HSE06 predicts that TiGeO$_{4}$ (Cmmm) has a calculated widest gap near the Fermi level of 2.885 eV and a calculated gap between filled and empty levels of 2.885 eV. optB88-vdW gives Mg$_{3}$YLu$_{3}$Co$_{2}$ (Pm) (remark: doubtful: it includes the strain energy of another functional's geometry) a formation energy of -0.19 eV per atom.